When Sc2Cr4Ga3N3 in C2/c is calculated with r²SCAN, the m*_DOS (electrons) is 3.1 m0, the effective density of states at the conduction band edge at room temperature is 1.4e+20 per cm³, the separation between the lowest conduction band and the next one of the same spin is 0.02 eV, the mh* is 0.87 m0, the DOS effective mass m*_DOS (holes) is 1.2 m0 and the valence-band effective DOS at room temperature is 3.3e+19 per cm³.
When PrOsH₅ in Cmcm is calculated with r²SCAN, the m*_DOS (electrons) is 3.3 m0, the effective density of states at the conduction band edge at room temperature is 1.5e+20 per cm³, the CB1–CB2 separation is 0.57 eV, the mh* is 1.5 m0, the DOS effective mass m*_DOS (holes) is 5.0 m0 and the valence-band effective DOS at room temperature is 2.8e+20 per cm³.
When C₁₇H₁₆N₄S in P1̄ is calculated with r²SCAN+rVV10, the m*_DOS (electrons) is 3.9 m0, the effective density of states at the conduction band edge at room temperature is 1.9e+20 per cm³, the CB1–CB2 separation is 0.34 eV, the mh* is 8.8 m0, the DOS effective mass m*_DOS (holes) is 5.8 m0 and the valence-band effective DOS at room temperature is 3.5e+20 per cm³.
When Mg₃NiCl₈ in R3̄m is calculated with r²SCAN+U+rVV10, the m*_DOS (electrons) is 5.3 m0, the effective density of states at the conduction band edge at room temperature is 3e+20 per cm³, the separation between the lowest conduction band and the next one of the same spin is 0.04 eV, the mh* is 2.3 m0, the DOS effective mass m*_DOS (holes) is 3.2 m0 and the valence-band effective DOS at room temperature is 1.4e+20 per cm³.